At the DFT (PBEsol) level, Ni$_5$Mn(010) surface in Cmmm, no. 65 (15.7-Å-thick slab) shows a work function of 4.91 eV.

At the DFT (PBEsol) level, In$_5$Cu$_2$Sr(001) surface in C2/m, no. 12 (8.1-Å-thick slab) shows a work function of 4.16 eV.